Calculated properties

CaMnS2O8 [C2/m]
functional: r2SCAN+U
hole mass (along a): 2.9 m_e
hole mass (along b): 6.7 m_e
hole mass (along c): 33 m_e

SrB5O7F3 [Cmc2_1]
functional: r²SCAN
hole mass (along c): 1.7 m_e
hole mass (along a): 9.9 m_e
hole mass (along b): 22 m_e